Within r2SCAN+rVV10, Cr(CO)<sub>6</sub> adsorbed on the Ru(0001)(2×2)-O surface with O in hcp hollows at 1/4 ML (coverage 0.99 per nm², intact) (remark: at best metastable, as a reacted form is lower in r2SCAN+rVV10) is found to have a net Bader charge on the adsorbate of -1.30 e and a work function change on adsorption of -0.09 eV.